Calculated properties

[BEEF-vdW] Sc4C2F (R-3m), (11-20) surface, 8.2 Å film: average DOS within approximately ±0.2 eV of the Fermi level = 0.692 states/eV per atom
[hybrid DFT (HSE06)] WFe2Ni (I-4m2), (100) surface, 3.6 Å film: average DOS within approximately ±0.2 eV of the Fermi level = 0.358 states/eV per atom, spin polarization P close to the Fermi level = -22.92 %, largest local magnetic moment (spin contribution) = 3.365 μ_B
[hybrid DFT (HSE06)] InTeS (Cmcm, #63), (001) surface plane, 14.2-Å-thick slab: average DOS within approximately ±0.2 eV of the Fermi level = 0.234 states/eV per atom
[DFT-PBEsol] ZnNbF6 (P312, #149): average DOS within approximately ±0.2 eV of the Fermi level = 1.523 states/eV per atom, Hill-averaged shear modulus G_H = 22.51 GPa, E_Hill = 58.36 GPa, stiffness matrix element C11 = 61.49 GPa, stiffness matrix element C12 = 31.52 GPa, stiffness matrix element C13 = 39.56 GPa
[DFT-PBEsol] Zr3TaC2N2 (R-3m, #166), (11-20) surface plane, 8.0-Å-thick slab: average DOS within approximately ±0.2 eV of the Fermi level = 0.376 states/eV per atom
[DFT-PBEsol] ZrAu (P4/mmm, #123), (101) surface plane, 9.8-Å-thick slab: average DOS within approximately ±0.2 eV of the Fermi level = 1.168 states/eV per atom
[DFT (r2SCAN)] Zr4Sb2AsP (P-3m1, #164): average DOS within approximately ±0.2 eV of the Fermi level = 0.239 states/eV per atom
[HISS] NbMo2 (I4/mmm, #139): average DOS within approximately ±0.2 eV of the Fermi level = 0.334 states/eV per atom, average band velocity magnitude at E_F = 9.334 10⁵ m/s
[DFT (r2SCAN)] MoPd5, thin film exposing the (10-10) face, ~8 Å slab cut parallel to {11-20} of the hexagonal parent structure, with Ag occupying the outermost Pd sites: average DOS within approximately ±0.2 eV of the Fermi level = 0.840 states/eV per atom
[DFT (r2SCAN)] In2Ge (Fm-3m, #225), (110) surface plane, 9.5-Å-thick slab (remark: doubtful): average DOS within approximately ±0.2 eV of the Fermi level = 0.505 states/eV per atom
[EV93] TaW6, thin film exposing the (10-10) face, parent-cubic {541} orientation, thickness of about 10 Å, with replacement of the outermost tungsten by niobium: average DOS within approximately ±0.2 eV of the Fermi level = 0.707 states/eV per atom
[BEEF-vdW] Mg4GaSn5 (P4/mmm, #123), (110) surface plane, 9.4-Å-thick slab (remark: doubtful): average DOS within approximately ±0.2 eV of the Fermi level = 0.340 states/eV per atom
[WC] Ta2NbWRu2 (Cmmm, #65), (100) surface plane, 4.4-Å-thick slab: average DOS within approximately ±0.2 eV of the Fermi level = 0.857 states/eV per atom
[hybrid DFT (HSE06)] MgNb2Ir2 (P4/mbm), (100) surface, 11.5 Å film: average DOS within approximately ±0.2 eV of the Fermi level = 0.639 states/eV per atom
[DFT (r2SCAN)] PtAg (Pmmn), (010) surface, 4.7 Å film: average DOS within approximately ±0.2 eV of the Fermi level = 0.622 states/eV per atom
[DFT (r2SCAN)] NbIrIn (P-62m, #189): average DOS within approximately ±0.2 eV of the Fermi level = 0.405 states/eV per atom
[DFT (r2SCAN)] PdPtGe (I-4m2, #119), (100) surface plane, 7.9-Å-thick slab: average DOS within approximately ±0.2 eV of the Fermi level = 0.595 states/eV per atom
[MVS] ZrTa8Nb2 (C2/m, #12), (001) surface plane, 14.3-Å-thick slab: average DOS within approximately ±0.2 eV of the Fermi level = 1.084 states/eV per atom
[DFT-PBEsol] LaZn5Ga2 (Immm), (100) surface, 10.1 Å film (remark: doubtful): average DOS within approximately ±0.2 eV of the Fermi level = 0.437 states/eV per atom
[DFT (LDA)] Mg2CuNiGe2, (010) film, about 12 Å thick ({001} on the underlying tetragonal axes): average DOS within approximately ±0.2 eV of the Fermi level = 0.511 states/eV per atom
[HSE12s] HfTaC2 (P4/nmm, #129): average DOS within approximately ±0.2 eV of the Fermi level = 0.214 states/eV per atom
[r2SCAN+SOC] Hf3TiPd2 (P4mm, #99), (110) surface plane, 6.8-Å-thick slab: average DOS within approximately ±0.2 eV of the Fermi level = 0.940 states/eV per atom
[AM05] YRh2Sn (P6_3/mmc, #194), (10-10) surface plane, 11.5-Å-thick slab: average DOS within approximately ±0.2 eV of the Fermi level = 0.716 states/eV per atom
[r2SCAN+SOC] Y2ScTe2 (P4/mbm, #127): average DOS within approximately ±0.2 eV of the Fermi level = 0.812 states/eV per atom
[DFT (r2SCAN)] YRhPdIn (F-43m, #216), (110) surface plane, 9.4-Å-thick slab: average DOS within approximately ±0.2 eV of the Fermi level = 0.512 states/eV per atom
[optB88-vdW] La2SeSTe4 (Amm2, #38), free-standing 2D crystal, 1-layer slab: average DOS within approximately ±0.2 eV of the Fermi level = 0.177 states/eV per atom
[SOGGA] Sc5ZrAu4 (P4/mmm, #123), (110) surface plane, 9.4-Å-thick slab: average DOS within approximately ±0.2 eV of the Fermi level = 1.004 states/eV per atom
[hybrid DFT (HSE06)] Ti2TaNi2Al5 (P4/mbm, #127), (101) surface plane, 5.3-Å-thick slab: average DOS within approximately ±0.2 eV of the Fermi level = 0.409 states/eV per atom
[DFT (r2SCAN)] ZrTa5Nb4 (P4/mmm, #123), (101) surface plane, 9.7-Å-thick slab: average DOS within approximately ±0.2 eV of the Fermi level = 1.024 states/eV per atom
[DFT (r2SCAN)] MgRh3In2 (P-3m1, #164), (10-10) surface plane, 7.7-Å-thick slab: average DOS within approximately ±0.2 eV of the Fermi level = 0.419 states/eV per atom
[r2SCAN+SOC] CaFePN (P4/nmm, #129), (100) surface plane, 3.6-Å-thick slab: average DOS within approximately ±0.2 eV of the Fermi level = 0.331 states/eV per atom, largest local magnetic moment (spin contribution) = 2.182 μ_B, maximum on-site orbital magnetic moment (absolute value) = 0.047 μ_B
[DFT (r2SCAN)] Mg2HfGa5 (I4/mmm), (100) surface, 8.0 Å film: average DOS within approximately ±0.2 eV of the Fermi level = 0.457 states/eV per atom